Within DFT (PBEsol), the (110) surface of B2 TiZn [Pm-3m] (4.4 Å film) is found to have an E_surf of 1.97 J/m2.
Within MS2, a (11-20)-oriented surface of ZnSiP2 [P3m1] (7.5 Å thick layer) (remark: doubtful: it includes the strain energy of another functional's geometry) is found to have an E_surf of 0.57 J/m2.
A (111)-oriented surface of CaF2-type CoSi2 (6.2 Å thick layer) was studied in MACE-MPA-0 (machine-learned potential), where its E_surf equals 1.47 J/m2.
The (110) surface of Ta2O5 [Cmmm] (11.1 Å film) was studied in DFT (PBEsol), where its E_surf equals 0.70 J/m2.
Within optB86b-vdW, a (001)-oriented surface of MoSi [P213] (4.8 Å thick layer) (remark: doubtful: it includes the strain energy of another functional's geometry) is found to have an E_surf of 2.39 J/m2.
A (010)-oriented surface of Al2GeSiO7 [Cm] (11.8 Å thick layer) was studied in r²SCAN+D3(BJ)-ATM, where its E_surf equals 2.02 J/m2.
The (111) surface of Ca3Sr [Pm-3m] (12.9 Å film) was studied in DFT-LDA, where its E_surf equals 0.64 J/m2.
Within DFT-LDA, the (100) surface of Sr2TiSnO6 [I4/m] (5.5 Å film) is found to have an E_surf of 1.18 J/m2.
A (11-20)-oriented surface of In3NPSb [P3m1] (8.1 Å thick layer) was studied in DFT (PBEsol), where its E_surf equals 0.31 J/m2.
A (100)-oriented surface of ZrLiSiAs [P4/nmm] (7.3 Å thick layer) was studied in DFT (PBE) (remark: doubtful: it includes the strain energy of another functional's geometry), where its E_surf equals 1.67 J/m2.
A (100)-oriented surface of TiNbO4 [I-4m2] (3.9 Å thick layer) was studied in revPBE (remark: doubtful: it includes the strain energy of another functional's geometry), where its E_surf equals 0.41 J/m2.
Within DFT (PBE), a (110)-oriented surface of ordered Sn0.5Si0.5O2 [I41/amd] (4.6 Å thick layer) is found to have an E_surf of 0.93 J/m2.
Within PET-OMat-S+D3(BJ) (machine-learned potential), a (001)-oriented surface of Sc2AlN3 [Immm] (18.5 Å thick layer) is found to have an E_surf of 3.11 J/m2.
Within DFT (PBE), the (10-10) surface of LiAg [P63/mmc] (7.6 Å film) is found to have an E_surf of 0.65 J/m2.
Within DFT (PBEsol), a (101)-oriented surface of gamma-TiAl (6.9 Å thick layer) is found to have an E_surf of 1.88 J/m2.
Within DFT (PBE), a (010)-oriented surface of TiTa3NbC5 [Imm2] (8.9 Å thick layer) is found to have an E_surf of 1.50 J/m2.
The (010) surface of W3GeSi5 [Fmm2] (20.7 Å film) was studied in PET-OMat-S (machine-learned potential), where its E_surf equals 2.04 J/m2.
Within PET-OMAD-S (machine-learned potential), a (10-10)-oriented surface of Ta2ZrN3 [P-62m] (13.7 Å thick layer) is found to have an E_surf of 2.95 J/m2.
Within DFT (PBEsol), a (100)-oriented surface of BaZrGe2 [Pmn21] (5.8 Å thick layer) (remark: doubtful: it includes the strain energy of another functional's geometry) is found to have an E_surf of 0.76 J/m2.
A (10-10)-oriented surface of AuCuSn2 [P-3m1] (11.0 Å thick layer) was studied in PET-OMAD-S (machine-learned potential), where its E_surf equals 0.76 J/m2.
Within DFT (r2SCAN), the (010) surface of rammelsbergite (NiAs2) [Pnnm] (8.6 Å film) (remark: doubtful: it includes the strain energy of another functional's geometry) is found to have an E_surf of 1.04 J/m2.
Within DFT (PBEsol), a (11-20)-oriented surface of Ni2Ge [P63/mmc] (6.0 Å thick layer) is found to have an E_surf of 1.61 J/m2.
Within DFT (PBEsol), a (11-20)-oriented surface of MnFe3 [P-6m2] (7.3 Å thick layer) (remark: doubtful) is found to have an E_surf of 4.06 J/m2.
A (001)-oriented surface of Mg2Zn [C2/c] (12.4 Å thick layer) was studied in DFT-LDA (remark: doubtful: it includes the strain energy of another functional's geometry), where its E_surf equals 0.67 J/m2.
Within PET-MAD-S 1.6 (machine-learned potential), a (010)-oriented surface of ordered Sn0.5Ge0.5Te [Cm] (4.3 Å thick layer) (remark: doubtful) is found to have an E_surf of 0.19 J/m2.
Within DFT (PBEsol), a (010)-oriented surface of GeSi2N4 [P21/m] (6.0 Å thick layer) is found to have an E_surf of 2.53 J/m2.
A (110)-oriented surface of bcc Ra (17.9 Å thick layer) was studied in PET-MAD-S 1.6 (machine-learned potential), where its E_surf equals 0.23 J/m2.
A (100)-oriented surface of AgCuIn4 [I422] (13.7 Å thick layer) was studied in MACE-MPA-0 (machine-learned potential), where its E_surf equals 0.49 J/m2.
Measurements on Pt (Fm-3m) find a mean surface energy of 2.28 J/m² (at the melting point). Within DFT (PBEsol), a (10-10)-oriented surface of hcp Pt [P63/mmc] (4.8 Å thick layer) (remark: doubtful: it includes the strain energy of another functional's geometry) is found to have an E_surf of 1.72 J/m2.
A (11-20)-oriented surface of NaBiSe2 [R3m] (7.4 Å thick layer) was studied in DFT (PBEsol), where its E_surf equals 0.19 J/m2.
Within DFT-LDA, a (11-20)-oriented surface of BeTiB [P-6m2] (4.9 Å thick layer) (remark: doubtful: it includes the strain energy of another functional's geometry) is found to have an E_surf of 3.71 J/m2.
A (110)-oriented surface of ordered InP0.5As0.5 [I-42d] (8.4 Å thick layer) was studied in DFT (PBE) (remark: doubtful: it includes the strain energy of another functional's geometry), where its E_surf equals 0.49 J/m2.